Calculated properties

According to r²SCAN+rVV10, Au₂Ga₂Te₃Se(101̄) (C2) has a specific surface energy of 0.33 J/m2.

At the DFT-r2SCAN level, the (151) surface of Li-Pd-Cd compound LiPdCd₃ (Cmcm) shows a specific surface energy of 0.84 J/m2.

According to DFT-r2SCAN, monoclinic LiYO₂(101̄) has a specific surface energy of 0.82 J/m2.

At the DFT-r2SCAN level, the (111̄) surface of Mo-Al compound MoAl₄ (Cm) shows a specific surface energy of 1.57 J/m2.

At the r²SCAN+rVV10 level, BS(011̄8) (R3m) (remark: may be polar) shows a specific surface energy of 1.01 J/m2.

At the DFT-r2SCAN level, the (100) surface of AcAs5 (P21/m) shows a specific surface energy of 0.30 J/m2.

According to DFT-r2SCAN, the (110) surface of Nb3Mo2Ru (P4/mmm) has a specific surface energy of 2.70 J/m2.

At the r²SCAN+rVV10 level, ZnAlSbTe(011̄8) (P3m1) (remark: may be polar) shows a specific surface energy of 0.62 J/m2.